Calculated properties

thorium oxytelluride in P4/nmm was studied in HSE06+D3, where its directionally averaged lattice thermal conductivity κL of the isotopically pure crystal at room temperature from the HSE06 phonon BTE equals 9.04 W/m·K.
Within HSE, MgAs2O4 in P42/mbc is found to have a calculated Eg of 4.16 eV.
Ta3O8 in Pmma was studied in r2SCAN, with independent particles, where its imaginary part of the film's refractive index at 365 nm equals 0.03 and its refractive index n of the film at 365 nm equals 2.47.
Within r2SCAN, for the best-conducting or the mean polarisation, HfTaC2 in R-3m (remark: above a zero of ε1 at 1.97 eV that is too damped to count) is found to have a lowest plasmon energy for the most conductive or the average polarisation of 22.50 eV.
Ti2NbSn in Cmcm was studied in r²SCAN, where its enthalpy of formation equals -0.36 eV per atom.
yttrium orthoaluminate in Pnma was studied in r2SCAN, harmonic, where its r²SCAN maximum phonon frequency ω_max equals 762 cm^-1, its minimum r2SCAN phonon frequency at cell-doubling zone-boundary points (negative if imaginary) equals 101 cm^-1, its r2SCAN ratio of the top to the bottom of the first phonon gap (1 if gapless) equals 1 and its CV per unit volume at 298 K (r²SCAN, harmonic) equals 2.932 MJ/(m³·K).
Within HSE, Sr2ZrO4 in P42/ncm is found to have a calculated Eg of 4.91 eV.
NiSO4 in Cmcm was studied in Boltzmann equation in r2SCAN+U+rVV10 (remark: without scattering by spins), where its r2SCAN+U BTE phonon thermal conductivity κph in the direction of poorest heat conduction at room temperature equals 10.81 W/m·K, its κ_lat anisotropy ratio (max/min) at room temperature from BTE calculations using r2SCAN with a Hubbard U correction equals 1.43 and its average lattice thermal conductivity at room temperature (dispersion-corrected r2SCAN+U) equals 12.42 W/m·K.
Ca3Ga2P4 in C2/c was studied in HSE, where its aa component of the lattice thermal conductivity tensor at room temperature (phonon Boltzmann equation, DFT-HSE06) equals 2.01 W/m·K, its κph,b (300 K, HSE06 BTE) equals 2.14 W/m·K, its HSE06 κph(300 K) along the crystallographic c axis from the Peierls–Boltzmann equation equals 1.76 W/m·K, its mean free path above which phonons carry half of the heat at room temperature (Boltzmann transport, HSE06) equals 25.5 nm, its directionally averaged lattice thermal conductivity κL of the isotopically pure crystal at room temperature from the HSE06 phonon BTE equals 1.98 W/m·K and its four-phonon scattering rate normalized to the total rate for heat-carrying phonons at room temperature (BTE at the HSE06 level) equals 14.8 %.
silicon monoselenide in Pmna was studied in DD-RSH-CAM with spin-orbit coupling, where its calculated Eg^dir − Eg (DD-RSH-CAM) equals 0.00 eV.
Cr2F5 in C2/c was studied in r2SCAN+rVV10, where its shear elastic modulus equals 34 GPa and its modulus of elasticity in tension equals 85 GPa.
Sc2Ga2S in R-3m was studied in r2SCAN, from the optical spectrum, where its Drude plasma frequency equals 4.58 eV.
MgCdZn2O4 in I-42m was studied in r²SCAN, where its r2SCAN phonon thermal conductivity in the a direction at room temperature from Boltzmann transport theory equals 15.46 W/m·K, its lattice thermal conductivity along the b axis at room temperature (BTE, r2SCAN) equals 15.46 W/m·K, its lattice thermal conductivity along the c axis at room temperature (BTE, r2SCAN) equals 11.83 W/m·K, its MFP below which phonons contribute 50% of κ_lat at room temperature (r²SCAN, BTE) equals 116.4 nm, its κL (avg., isotopically pure, 300 K, r2SCAN-BTE) equals 14.91 W/m·K and its proportion of heat-carrying phonon scattering due to four-phonon interactions in an r2SCAN BTE calculation at room temperature equals 9.0 %.
Li4Sr3Ge2N6 in C2/m was studied in HSE, where its calculated min. direct gap equals 3.62 eV.
Within r²SCAN, the AsHS2 (110) surface in Cc is found to have a specific surface energy of 0.06 J/m^2.
Experimentally, BaGa2SiS6 (trigonal, R3) has a density of 3.622 g/cm³ (calculated from lattice parameters, X-ray). BaGa2SiS6 in P1 was studied in r2SCAN+rVV10, where its density equals 3.64 g/cc, its energy relative to competing phases equals -18 meV/atom and its cohesive energy (E_coh) equals 4.40 eV per atom.